DFT results

* MnSnF6 (space group P-1), Cu substituting for Mn, 1 in 4: r²SCAN total magnetization of the cell 4 Bohr magnetons, largest single-site spin moment (m<sub>max</sub>) 4.421 Bohr magnetons
* monoclinic ScCu<sub>9</sub>Ga<sub>2</sub> (space group C2/m), substitutional Hg impurity at the Ga site, 1/6 substitution: PBEsol density of states N(E) averaged over approximately E<sub>F</sub> ± 0.4 eV 0.468 states/eV per atom